Crystal & Theory & Remark & Result \\
\hline
4H-SiC with an a-Nb$_{0.8}$Mg$_{0.2}$O$_{1.89}$N$_{0.21}$ overlayer & r2SCAN with hybrid band edges & a learned potential made the glass; this method failed a lab check: barrier for electrons & conduction band offset (Nb$_{0.8}$Mg$_{0.2}$O$_{1.89}$N$_{0.21}$ minus 4H-SiC) -0.226 eV \\
largely disordered Re$_{3}$Y on a-Al$_{2}$O$_{3}$, interfacial oxygen 2 nm⁻² & r2SCAN meta-GGA & a learned potential made the glass; this method failed its lab check & effective work function (EWF) 3.583 eV \\
crystalline Nb$_{3}$TiN$_{4}$ on a-HfSiO$_{4}$, interfacial oxygen 2 nm⁻² & r2SCAN with HSE06 band edges & a learned potential made the glass; doubtful & Schottky barrier height for holes 3.687 eV \\
I4/mmm Sr2TiO4(001) on Cmcm AgCuS(010) & r2SCAN+rVV10 with HSE06 band edges & - & valence band offset ΔE$_{v}$ (positive if lower in AgCuS) -1.63 eV; conduction band offset ΔE$_{c}$ (positive if lower in AgCuS) 0.77 eV \\
cubic SrPd$_{2}$(111) grown on α-GaGeTe(0001) & r2SCAN+rVV10 & - & minimum atom–atom distance between film and substrate 2.59 angstrom; interface dipole Δ -0.99 eV \\
rhombohedral Ni$_{3}$S$_{2}$(01$\bar{1}$2) grown on rhombohedral Bi$_{2}$Se$_{3}$(0001) & r2SCAN+rVV10 & this method failed a lab check: work of separation & interface separation energy 1.20 J/m² \\
cubic Si(110)/cubic SiC$_{2}$N$_{4}$(110) heterojunction & r2SCAN+rVV10 with HSE06 band edges & - & valence band offset ΔE$_{v}$ (positive if lower in SiC$_{2}$N$_{4}$) 2.30 eV; conduction band offset ΔE$_{c}$ (positive if lower in SiC$_{2}$N$_{4}$) -2.15 eV \\
rhombohedral AlF$_{3}$(01$\bar{1}$2) grown on trigonal SrZn$_{2}$P$_{2}$(0001) & r2SCAN+rVV10 & - & interface separation energy 0.30 J/m²; minimum atom–atom distance between film and substrate 2.11 angstrom; interface dipole Δ -0.53 eV \\
CsCl-type HoMg(110) grown on cubic CoSi(110) & r2SCAN+rVV10 & - & interface separation energy 3.09 J/m²; minimum atom–atom distance between film and substrate 2.61 angstrom; contact potential difference -1.33 eV \\
Cu$_{3}$Au(111)–RuO$_{2}$(101) interface & r2SCAN+rVV10 & - & work of interfacial separation per unit area 1.93 J/m²; work of adhesion (lesser of the work of separation and twice the metal surface energy) 1.93 J/m²; contact angle (CA) 79 deg; interfacial distance 1.89 angstrom \\
tetragonal MgF$_{2}$(100) grown on cubic C(110) & r2SCAN+rVV10 & - & minimum atom–atom distance between film and substrate 2.80 angstrom \\
face-centered cubic Pb(110) grown on orthorhombic Ru$_{2}$Si(100) & r2SCAN+rVV10 & - & interface separation energy 2.84 J/m²; minimum atom–atom distance between film and substrate 2.67 angstrom; contact potential difference -0.45 eV \\